compound & space group & system & theory & remark & result \\
\hline
rhombohedral Mg₂Pb₃S₄Se & R3̄m & (112̄0) face, 4.0 Å film & HSE & - & theoretical E_g^dir 3.200 eV \\
cubic V₃Te & Pm3̄n & - & GGA-PBEsol & - & N(E) within ~0.4 eV of E_F 0.643 states/eV per atom \\
NbMo & - & (110) film, about 9 Å thick & GGA-PBEsol & - & work function Φ 4.50 eV \\
HfTa₂TiSe₈ & - & point defect P_Se (site 1 of 8) in a sheet, 1 in 32 & r²SCAN & doubtful: the cells may differ in a second way, such as a distortion that only some of them made, so their differences needn't come from the stated change & N(E) within ~0.4 eV of E_F 0.315 states/eV per atom \\
trigonal Sc₃Cu₂Zn & P3̄m1 & neutral point defect V_Sc (next to 4 Cu and 4 Zn), 36-atom cell, from the pure elements & r²SCAN & - & E_f 2.33 eV \\
orthorhombic Pt₁₃Ag₃ & Amm2 & neutral point defect V_Pt (site 6 of 7), 32-atom cell & r²SCAN & - & N(E) within ~0.4 eV of E_F 1.144 states/eV per atom \\
SrCaAuAg & - & (110) film, about 8 Å thick & HISS & - & N(E) within ~0.2 eV of E_F 0.571 states/eV per atom \\
tetragonal MnRh₂S₄ & I4₁/amd & point defect Al_Rh, 1 in 8 & r2SCAN+rVV10 & - & substitutional energy -1.89 eV \\
tetragonal BaIrPtGa₂ & P4/nmm & - & PET-OMat-S (machine-learned potential) & - & incompressibility 78 GPa \\
hexagonal YTlSSe & P6₃mc & (112̄0) face, 4.0 Å film & HISS & doubtful: it includes the strain energy of another functional's geometry & surface energy γ 0.48 J/m2 \\
MnRu2As & Fm-3m & (110) surface, 4.2 Å film & PBEsol+SOC & - & N(E) within ~0.2 eV of E_F 1.158 states/eV per atom; largest atomic spin magnetic moment 3.334 μ_B; highest atom-resolved orbital moment m_L in absolute value 0.058 μ_B \\
orthorhombic TaW₃S₆Se₂ & Pmm2 & point defect As_Se, 1 in 4 & r2SCAN+D3(BJ) & - & lattice parameter along the a axis 3.237 Å; unit-cell edge length b 12.52 Å; length of lattice vector c 5.607 Å; average distance from the dopant site to its 3 nearest neighbors 2.543 Å; relative variation of the volume per atom -0.104 % \\
tetragonal Ca₆LaTe₈ & I4/mmm & - & GGA-PBEsol & - & N(E) within ~0.4 eV of E_F 0.371 states/eV per atom \\
rock-salt SnTe & Fm3̄m & point defect Bi_Te, 1 in 16 & GGA-PBEsol & doubtful & substitutional energy 0.92 eV \\
tetragonal Mg₅Y & P4/mmm & (1 0 1) face, 10.0 Å film & HSE & - & theoretical energy gap 0.00 eV \\
Fe5B2Si & I4/mcm & - & GGA-PBEsol & doubtful: it relaxed to a cell whose proportions differ from the given one's by over 8% & N(E) within ~0.4 eV of E_F 0.912 states/eV per atom; electron spin polarization in an energy window around E_F -40.14 %; largest atomic spin magnetic moment 1.867 μ_B \\
hexagonal Ta₂BP & P6₃/mmc & neutral point defect Pᵢ, 32-atom cell, from the pure elements & r²SCAN & - & E_f 3.64 eV \\
cubic Sr₃MgP & Pm3̄m & point defect Se_P, 1 in 8 & PET-OMat-S (machine-learned potential) & - & substitutional energy -1.12 eV \\
rhombohedral Cr₂Rh₂C & R3̄m & (101̄1) face, 4.7 Å film & r²SCAN & doubtful & magnetization M 0.19 μB/atom \\
VAl5 & P6322 & (10-10) surface, 12.6 Å film & r²SCAN & doubtful & average nearest-neighbour interatomic distance 2.700 Å; film thickness measured between the outermost atomic centers 11.15 Å; shortest nearest-neighbor distance 2.673 Å \\
YbCuAs2 & P4/nmm & Si substituting for As (8-fold site), 1 in 16 & HSE & - & N(E) within ~0.4 eV of E_F 0.483 states/eV per atom \\
monoclinic Ga₃SeS₂ & Cm & - & rVV10 & - & effective mass of electrons 0.13 m0 \\
orthorhombic Cs₂PdS₂ & Immm & (0 1 0) face, 14.7 Å film & GGA-PBEsol & - & surface energy γ 0.45 J/m2 \\
triclinic Ta₂W₂Se₅Te₃ & P1 & neutral point defect V_Se (site 4 of 5), 24-atom cell & r2SCAN+rVV10 & - & average outward breathing displacement of the defect's nearest neighbours -0.134 Å; displacement d_max of the most displaced host atom 0.174 Å \\
cubic LaPt₄Ag & F4̄3m & point defect Cu_Pt, 1 in 16 & r²SCAN & doubtful & substitutional energy 0.64 eV \\
tetragonal Li₄UO₅ & I4/m & (1 1 0) face, 14.2 Å film & HSE & - & theoretical E_g^dir 4.104 eV \\
monoclinic Nb₃Rh₇ & C2/m & (1 0 0) face, 6.9 Å film & OFR2 & doubtful: it includes the strain energy of another functional's geometry & surface energy γ 2.52 J/m2 \\
trigonal WMo₂AlN₄ & P3m1 & - & MACE-MPA-0 (machine-learned potential) & - & lowest zone-center optical phonon frequency (negative if imaginary) 48.83 cm⁻¹ \\
orthorhombic CsTlBr₄ & P2₁2₁2₁ & - & HSE & - & theoretical energy gap between occupied and unoccupied states 3.280 eV \\
scheelite-type BaWO4 & I41/a & Ti substituting for Ba, 1 in 4 & GGA-PBEsol & - & substitutional energy 4.50 eV \\
trigonal TaWGe & P31m & point defect Mo_Ta, 1 in 9 & r²SCAN & - & lattice parameter along the a axis 7.052 Å; length of lattice vector c 3.318 Å; average distance from the dopant site to its 13 nearest neighbors 2.912 Å; relative variation of the volume per atom -0.431 % \\
orthorhombic InSn & Pmmn & - & OFR2 & - & N(E) within ~0.2 eV of E_F 0.475 states/eV per atom; average Fermi velocity 10.57 10⁵ m/s \\